Computed values

ReTaTe$_{4}$ [Pmmn, orthorhombic] was studied in rev-vdW-DF2, where its cell volume per atom equals 25.8 Å³/atom.

Pt$_{5}$Pd$_{3}$Cr$_{2}$ [Pm, monoclinic] (collinear AFM, moments changing sign from one (001) plane to the next) was studied in HSE12s, where its magnetic moment equals 0.18 μB per atom.

Within HSE06, Ge2Bi2S5 [Cm] is found to have a S-site bond distance averaged over the first neighbor shell of 2.829 angstrom.

Sc$_{2}$Sr$_{4}$C [I4$_{1}$/amd, tetragonal] (at 3 gigapascals) was studied in r2SCAN, where its electronic DOS in a window of about ±0.4 eV centered on the Fermi energy equals 1.752 states/eV per atom.

PbGeSeO$_{6}$ [P312, trigonal] (fixed PbGeTeO$_{6}$ cell) was studied in MACE-MPA-0 (machine-learned potential), where its C44 equals 30.84 GPa, its ν$_{H}$ equals 0.259, its aggregate compressional wave velocity V$_{P}$ equals 4.662 km/s, its polycrystalline shear wave velocity equals 2.660 km/s and its θ$_{D}$^el equals 362.6 K.

Within PBEsol, Fe4Ni2GaSn [P-4m2] is found to have a formation enthalpy of -0.10 eV/atom.

CoFe$_{3}$N$_{4}$ [P-43m, cubic] was studied in PBEsol+SOC, where its electronic DOS in a window of about ±0.2 eV centered on the Fermi energy equals 0.545 states/eV per atom.

Cu$_{3}$NiCo$_{2}$ [P3m1, trigonal] was studied in LDA, where its magnetic moment equals 0.58 μB per atom.